Within r²SCAN, Cs4Zn4As3P in Imm2 (remark: doubtful) is found to have an electron effective mass of 0.38 m_e.
Within LDA, Ga1 O4 V1 in Cmcm, No. 63 is found to have an electron effective mass of 2.98 m_e.